Calculated properties

compound	measured	method	calculated bandgap [eV]
zinc-blende AlP	band gap = 2.43 eV (zincblende, 300 K, indirect)	GW (G₀W₀@PBE)	2.36